C4H7BrINTe2 [Cc, No. 9], uniaxially strained by -1% along [001] by HSE06 => calculated band-gap energy 2.7 eV